{"formula": "Tl2Cu5Te5", "sg": "Cmcm", "case": "(010) surface, slab: large", "xc": "DFT-r2SCAN", "r²SCAN adsorption energy of H [eV]": 0.71}
{"formula": "Pd4HgSb12(100) slab", "sg": "Im-3", "xc": "DFT-r2SCAN", "r²SCAN adsorption energy of H [eV]": 0.13}
{"formula": "ZrCo2Al5(001) slab", "sg": "I4/mmm", "case": "slab: large", "xc": "DFT-r2SCAN", "r²SCAN adsorption energy of H [eV]": -0.65, "r²SCAN adsorption energy of N [eV]": -1.79, "r2SCAN adsorption energy of H relative to that of N [eV]": 1.14}
{"formula": "In32GeBi30Te", "sg": "Cm", "case": "(001) surface", "xc": "DFT-r2SCAN", "r²SCAN adsorption energy of H [eV]": 0.33, "r²SCAN adsorption energy of Cl [eV]": -0.31, "r2SCAN adsorption energy of H relative to that of Cl [eV]": 0.64}
{"formula": "Ni4O3(001) slab", "sg": "P2/m", "case": "slab: large", "xc": "DFT-r2SCAN", "r²SCAN adsorption energy of H [eV]": 0.38, "r²SCAN adsorption energy of S [eV]": 1.14, "r2SCAN adsorption energy of H relative to that of S [eV]": -0.76}
{"formula": "Rh4Ga2Al3(001) slab", "sg": "I4/mmm", "case": "slab: large", "xc": "DFT-r2SCAN", "r²SCAN adsorption energy of H [eV]": -0.78}
{"formula": "CaNiH3", "sg": "Pm-3m", "case": "(110) surface", "xc": "DFT-r2SCAN", "r²SCAN adsorption energy of H [eV]": -0.71}
{"formula": "Hf4ZnN2(130) slab", "sg": "Cmcm", "xc": "DFT-r2SCAN", "r²SCAN adsorption energy of H [eV]": -1.37}
{"formula": "RhCu12Ga3(114) slab", "sg": "P4/mmm", "case": "slab: large", "xc": "DFT-r2SCAN", "r²SCAN adsorption energy of H [eV]": -0.64, "CH3 adsorption energy (r2SCAN) [eV]": 0.65, "r2SCAN adsorption energy of H relative to that of CH3 [eV]": -1.29}
{"formula": "Ir10Pt2Au16Be10Cd2Al5(001) slab", "sg": "I4/m", "case": "slab: large", "xc": "DFT-r2SCAN", "r²SCAN adsorption energy of H [eV]": 0.09, "r²SCAN adsorption energy of O [eV]": 2.11, "r2SCAN adsorption energy of H relative to that of O [eV]": -2.02}
{"formula": "Nb7Ir22Zn7(001) slab", "sg": "Pmmm", "xc": "DFT-r2SCAN", "r²SCAN adsorption energy of H [eV]": -0.81}
{"formula": "LiCoH3", "sg": "Pm-3m", "case": "(210) surface", "xc": "DFT-r2SCAN", "r²SCAN adsorption energy of H [eV]": 0.22}
{"formula": "CsPd4As2(010) slab", "sg": "Cmmm", "case": "slab: large", "xc": "DFT-r2SCAN", "r²SCAN adsorption energy of H [eV]": 0.14, "CO adsorption energy (r2SCAN) [eV]": -0.30, "r2SCAN adsorption energy of H relative to that of CO [eV]": 0.44}
{"formula": "Ag5Fe4Ga3Se12", "sg": "C2", "case": "(100) surface", "xc": "DFT-r2SCAN", "r²SCAN adsorption energy of H [eV]": -0.47, "CO adsorption energy (r2SCAN) [eV]": -0.48, "r2SCAN adsorption energy of H relative to that of CO [eV]": 0.01}
{"formula": "NiAs-type CuSn(11-22) slab", "sg": "P6_3/mmc", "case": "slab: large", "xc": "DFT-r2SCAN", "r²SCAN adsorption energy of H [eV]": 0.09, "CO adsorption energy (r2SCAN) [eV]": -0.56, "r2SCAN adsorption energy of H relative to that of CO [eV]": 0.65}
{"formula": "Ti2ZnSb3(001) slab", "sg": "P-4m2", "case": "slab: large", "xc": "DFT-r2SCAN", "r²SCAN adsorption energy of H [eV]": -0.07, "CH3 adsorption energy (r2SCAN) [eV]": 0.64, "r2SCAN adsorption energy of H relative to that of CH3 [eV]": -0.72}
{"formula": "NiPd3Hg2Al3", "sg": "Amm2", "case": "(001) surface, slab: large", "xc": "DFT-r2SCAN", "r²SCAN adsorption energy of H [eV]": 0.34, "r²SCAN adsorption energy of O [eV]": 1.74, "r2SCAN adsorption energy of H relative to that of O [eV]": -1.40}
{"formula": "Ba8SnO6(001) slab", "sg": "I4/mmm", "xc": "DFT-r2SCAN", "r²SCAN adsorption energy of H [eV]": -0.15, "CH3 adsorption energy (r2SCAN) [eV]": 0.73, "r2SCAN adsorption energy of H relative to that of CH3 [eV]": -0.88}
{"formula": "CuAu3Al2(120) slab", "sg": "Pmn2_1", "case": "slab: large", "xc": "DFT-r2SCAN", "r²SCAN adsorption energy of H [eV]": 0.07, "CO adsorption energy (r2SCAN) [eV]": -0.74, "r2SCAN adsorption energy of H relative to that of CO [eV]": 0.81}
{"formula": "Pd7IrS8(100) slab", "sg": "P-4", "case": "slab: large", "xc": "DFT-r2SCAN", "r²SCAN adsorption energy of H [eV]": -0.49, "r²SCAN adsorption energy of S [eV]": 0.06, "r2SCAN adsorption energy of H relative to that of S [eV]": -0.55}
{"formula": "TaRh6In5(010) slab", "sg": "Cmmm", "xc": "DFT-r2SCAN", "r²SCAN adsorption energy of H [eV]": -0.35, "r²SCAN adsorption energy of S [eV]": -0.88, "r2SCAN adsorption energy of H relative to that of S [eV]": 0.53}
{"formula": "Ni8Zn3Ga3Sn10", "sg": "R3m", "xc": "DFT-r2SCAN", "r²SCAN adsorption energy of H [eV]": -0.15, "CO adsorption energy (r2SCAN) [eV]": -1.55, "r2SCAN adsorption energy of H relative to that of CO [eV]": 1.39}
{"formula": "CsNiCuAs2(001) slab", "sg": "P4/nmm", "case": "slab: large", "xc": "DFT-r2SCAN", "r²SCAN adsorption energy of H [eV]": 0.38, "CO adsorption energy (r2SCAN) [eV]": -0.44, "r2SCAN adsorption energy of H relative to that of CO [eV]": 0.83}
{"formula": "ordered TiGe0.5Si1.5(113) slab", "sg": "Amm2", "case": "slab: large", "xc": "DFT-r2SCAN", "r²SCAN adsorption energy of H [eV]": -0.32}
{"formula": "Cu9Sn8(111) slab", "sg": "Fmm2", "case": "slab: large", "xc": "DFT-r2SCAN", "r²SCAN adsorption energy of H [eV]": -0.18, "CO adsorption energy (r2SCAN) [eV]": -1.26, "r2SCAN adsorption energy of H relative to that of CO [eV]": 1.09}
{"formula": "Cu8Sn", "sg": "I4/mmm", "case": "slab: large", "xc": "DFT-r2SCAN", "remark": "−0.42 eV on another face", "r²SCAN adsorption energy of H [eV]": -0.19}
{"formula": "ordered Ta0.5Nb0.5Au(001) slab", "sg": "P4mm", "case": "slab: large", "xc": "DFT-r2SCAN", "r²SCAN adsorption energy of H [eV]": -0.32, "r²SCAN adsorption energy of Cl [eV]": -1.49, "r2SCAN adsorption energy of H relative to that of Cl [eV]": 1.17}
{"formula": "Tl2InCr2HfSe8(001) slab", "sg": "C2/m", "case": "slab: large", "xc": "DFT-r2SCAN", "r²SCAN adsorption energy of H [eV]": -0.26, "OH adsorption energy (r2SCAN) [eV]": 0.76, "r2SCAN adsorption energy of H relative to that of OH [eV]": -1.02}
{"formula": "CuInPb2(010) slab", "sg": "Cmcm", "xc": "DFT-r2SCAN", "r²SCAN adsorption energy of H [eV]": 0.63}
{"formula": "LaMnSi(001) slab", "sg": "P4/nmm", "case": "slab: large", "xc": "DFT-r2SCAN", "r²SCAN adsorption energy of H [eV]": -0.48, "r²SCAN adsorption energy of N [eV]": -1.62, "r2SCAN adsorption energy of H relative to that of N [eV]": 1.14}
{"formula": "Cu3Ti-type Cu3Sn(001) slab", "xc": "DFT-r2SCAN", "r²SCAN adsorption energy of H [eV]": -0.35}
{"formula": "MgPt(101) slab", "sg": "P4/mmm", "case": "slab: large", "xc": "DFT-r2SCAN", "r²SCAN adsorption energy of H [eV]": -0.64, "CO adsorption energy (r2SCAN) [eV]": -1.53, "r2SCAN adsorption energy of H relative to that of CO [eV]": 0.89}